DFT results

According to r2SCAN, the Ru-decorated Σ13 [001](510) symmetrical tilt boundary in fcc copper (dopant on Cu site, 3.07 dopant atoms/nm²) has a minimum Ru-Cu distance of 2.61 angstrom, a Bader-analysis charge state of the ruthenium solute (negative = electrons gained) of 0.01 e and an extra boundary-normal displacement of the grains compared with the clean boundary (positive = expansion) of -0.04 angstrom.

At the HSE06 level, Be on Al's site next to Si on Al's site in wurtzite AlN (space group P63mc) (charge +1, spin 1/2, about Cs symmetry, nucleus: N with 3 Al at 1.89 Å, with the most spin) shows a site-projected net spin of p character (PAW sphere) of 0.489 electrons.

According to harmonic transition-state theory on RPBE//rev-vdW-DF2, the reaction Al(CH3CH(CH2)CH3)2F* → Al(CH3CH(CH2)CH3)F* + CH3CH(CH2)CH3* on Al-terminated D023-ZrAl3(110) has a log10 k_f(200 °C) in s⁻¹ of 12.5, a log10 k_f(300 °C) in s⁻¹ of 12.5, a log10 k_f(400 °C) in s⁻¹ of 12.5, a log10 of the site-normalized backward rate constant in s⁻¹ at unit coverages, 300 °C of 8.6 and a log10 of the reaction probability per incident gas molecule at 300 °C of -3.2.

According to rev-vdW-DF2, the decomposition of surface-bound CH₃CH(CH₃)OH to surface-bound CH₃CH(CH₃)O and H on Mo(110) with 10.7 coadsorbed F atoms per nm² (in-plane cell area 1.12 nm²) (remark: this method missed its lab check on clean surfaces' barriers; the layer has a lower arrangement that the search missed; the barrier may be too high, as the path starts above the reactants' lowest state; any barrier to entering the layer is left out) has an E_TS relative to the gas-phase reactant of -0.66 eV.

According to r2SCAN+rVV10, the etch step CH3F(g) → CH3 (on 1 Mo) + F (on 1 Mo) (CH3F breaking its C-F bond) on clean β-Mo₂N(001) (surface area of 1.44 nm² per cell) (remark: not checked against measurements; r2SCAN+rVV10's magnetism here may be an artefact; the surface is metastable, as it has a lower form) has a ΔE from the separated reactants to the product of -2.51 eV.

At the rev-vdW-DF2 level, Ga₂SSe (GaSe structure) bilayer, layers ordered Se-Ga-Ga-S then S-Ga-Ga-Se going up, under AbbA BccB → AbbA CaaC sliding (stacking written from the bottom layer up, anion sites capitalized) (remark: the same calculation in r2SCAN+rVV10 missed its lab check; sensitive to the choice of valence shells) shows a Frenkel–Kontorova width of a shear-type domain wall of 4.06 nm.

According to DD-PBE0 on HSE06 geometries, the Tc_Si defect in low quartz (silica) (charge -1, spin 2, about C2 symmetry, nucleus: O with 2 Si at 1.61 to 1.63 Å, 4.24 Å from the atom with the most spin, mean of 2 alike) has an a_iso(¹⁷O) of -0.54 MHz, a uniaxial hyperfine constant b of the oxygen-17 nucleus (A∥ = a + 2b) of -0.29 MHz, a ¹⁷O C_Q of -4.83 MHz and a site spin magnetisation (Voronoi-cell integration) of 0.004 electrons.

According to PBEsol, Mn substituting for Sc at the Σ11 (113)[1-10] symmetric tilt grain boundary in L12 Al3Sc (one solute atom per 1.11 nm²) (remark: not checked against measurements) has a ΔW_sep per solute atom (Rice-Wang), solute at the most stable site of either fracture surface, negative for embrittlement of 0.05 eV.

According to r2SCAN+rVV10, Rh_2 on Si(111):CH₃, one CH₃ per outermost Si atom (lowest-energy structure lying parallel to the surface) (remark: may include a change of the surface itself; an atom lies within the surface; the lowest form lies wholly beneath the top layer) has a shortest Rh-Rh bond length in the cluster of 3.29 angstrom, a min. distance to a surface silicon atom of 2.25 angstrom, a Σq_Bader over the cluster atoms of -1.88 e, a Hirshfeld-partitioned net spin moment on the supported cluster of 0.0 μB and a cluster–support adhesion energy, E_adh (gas-phase cluster fixed in the adsorbed geometry as reference, positive for binding) of 9.06 eV.

At the HSE06 on r2SCAN geometries level, a Ga atom (bonded to 4 O; to 5 O without the defect; 2.22 Å from the defect) at an O vacancy with one H 3.4 Å away (charge -1; as H on metal; the missing O was bonded to 3 In and 1 Ga; the metals nearest to the vacant site are In at 1.5 Å, In at 2.0 Å, Ga at 2.2 Å, In at 3.3 Å and Ga at 3.6 Å) in amorphous indium gallium oxide with an atomic In:Ga ratio of 1:1 (remark: such values missed their lab check; a learned potential made the glass; metals trap two of the electrons, and in HSE06 such forms are almost never as stable as charge +1) shows a ⁷¹Ga quadrupole coupling constant (C_Q) of 19.4 MHz.

According to r2SCAN + Landauer transport, W at the Σ9 (221)[1-10] symmetric tilt grain boundary in fcc Ir (substituting for Ir, 2.25 solute atoms per nm²) (remark: this method missed its lab check on pure metals' clean boundaries; may not be converged) has a Δγ_GB (specific resistance change from the clean GB) of 0.123 fΩ m², an area-specific resistance of 0.757 fΩ m², an average probability of electron reflection of 59.7 % and a Landauer conductance per unit cross-sectional area of 0.7888 ×10¹⁵ S/m².

According to PBEsol, the band of the bend of SH bonded to Hf and Zn (the 2nd highest in wavenumber of 4 such; one mode per cell) at the reacting site after the step S-H* + HfCl4 → S-HfCl3* + HCl on zincblende ZnS(110) surface with one H₂S adsorbed per surface Zn atom and 1/3 of the molecules dissociated to SH + H (in-plane cell area of 1.2 nm²) (remark: not checked against measurements; the product may have lower forms; rough, from few k-points) has an IR intensity per cell summed over both in-plane directions of 9.7 km/mol.

At the r2SCAN+rVV10 level, Cu substituting for Mo at the coincidence interface of tetragonal MoSi2(110) with two sheets of graphene (one solute atom per 0.71 nm², matched at 4:13 surface cells, rotated by 13.9°, graphene strained by 2.1% and 1.8%) (remark: not checked against measurements; an idealized interface, with no sites tried inside the graphene) shows a lowest segregation energy, referenced to a substitutional site in bulk MoSi₂ (negative values favour segregation) of -2.91 eV.

According to r2SCAN, the Brᵢ defect in cubic W (tungsten) (space group Pm3̄n) (most stable position, Br coordination: 5 W) (remark: rough, from a coarse k-mesh) has a V_rel of 22.1 Å^3.

At the r2SCAN on r2SCAN+rVV10 geometries level, 2H-WSe₂ (P63/mmc) doped on the Se site to S/(S + Se) = 6.25% (2.0×10²¹ cm⁻³) (bulk layered host at its undoped r2SCAN+rVV10 lattice constants, regularly spaced neutral dopants, without spin-orbit effects) (remark: not checked against measurements) shows a number of itinerant carriers in the host bands per dopant of 0.00.

According to PBE0-D3(BJ)/SMD//B3LYP-D4, the aqueous cleavage of the Sn-O bond of SnF3-OSi(OH)3 (a cluster model of a silicate of Sn) by H2O2 (keeping its O-O bond) (3 further explicit waters, etchant at 1 mol/L, a path on which the metal first binds the new group) (remark: this method missed its lab check; includes the metal's uptake of water; the metal may hold too few waters; forms with a further bridge, which can be much lower, were left out) has a relative Gibbs energy of the post-reaction complex (25 °C, separated reactants as zero) of -89.0 kJ/mol.